## Ir4Al2InSn3 (#6)
OFR2 results
remark: doubtful: it includes the strain energy of another functional's geometry
mixing enthalpy with respect to P2/m Ir4In3Sn3 and P2/m Ir4Al3Sn3: -2.405 meV atom⁻¹